[PET-MAD-S 1.6+D3(BJ) (machine-learned potential)] CdSnO2 in P21/m: average volume per atom = 16.7 A^3/atom
[PET-OMat-S (machine-learned potential)] CdMg2Sn in F-43m (remark: without LO-TO splitting): highest optical phonon frequency at Γ = 182 cm-1
[DFT-PBE] Ag3CdNiSe4 in P-43m: net magnetization = 0.12 Bohr magnetons per atom
[PET-OMat-S (machine-learned potential)] BaMg2Bi2 in P-3m1, +2.4% uniaxial strain along [0001], other dimensions held: lowest q = 0 optical phonon frequency ν_opt (minus sign if imaginary) = 45.57 cm-1
[PBE0@PBE] InAlO3 in Cm, -3% biaxial strain in the (001) plane, other dimensions held: theoretical Eg^dir = 4.438 eV
[SevenNet-0 (machine-learned potential)] Pt3NiSi4 in Cmc21, (001) in-plane biaxial strain of -1%: average volume per atom = 14.6 A^3/atom
[SCAN] PbFCl in P63/mmc, [0001] axis strained uniaxially by -0.5%: hole conductivity effective mass (directional harmonic mean) = 0.860 m₀, energy relative to the unstrained structure = 0.125 meV per atom, uniaxial stress σ (positive in tension) = -0.185 GPa
[PBE+D3(BJ)] MoSeTe in P63mc: formation energy from the elements = -0.45 eV atom⁻¹
[DFT-PBEsol] Ti5MoIr6 in Pm: average volume per atom = 14.7 A^3/atom
[RPBE+D3] MgZnAl4O8 in F-43m: theoretical band gap Eg = 4.41 eV
[DFT-PBE] ScGaO3 in R32, lattice parameters set to ScAlO3 values (remark: without LO-TO splitting): highest optical phonon frequency at Γ = 688 cm-1
[DFT-PBE] TlInAs2 in P4/mmm: DOS within ~0.2 eV of EF = 0.408 states/eV per atom, average Fermi velocity = 7.905 10⁵ m/s